Simulation summary

formula & symmetry & system & functional & remark & result \\
\hline
Hf2Mn2Zn & Immm & - & PBEsol+DMFT & - & largest lasting moment of a d shell in the paramagnet 0.547 μB; largest instantaneous moment of a d shell 2.024 μB; mass enhancement of the quasiparticles 1.409 \\
MoMg3N4 & Pmn21 & -0.75% biaxial strain in the (010) plane & PBEsol+DMFT & - & largest lasting moment of a d shell in the paramagnet 0.000 μB; largest instantaneous moment of a d shell 1.649 μB \\
NbFePb2O6 & Fm-3m & - & PBEsol+DMFT & not the ground state & largest lasting moment of a d shell in the paramagnet 4.675 μB; largest instantaneous moment of a d shell 4.705 μB \\
PdCo2Fe5 & I-4m2 & - & PBEsol+DMFT & doubtful: the cells may differ in a second way, such as a distortion that only some of them made, so their differences needn't come from the stated change & largest lasting moment of a d shell in the paramagnet 2.314 μB; largest instantaneous moment of a d shell 2.626 μB \\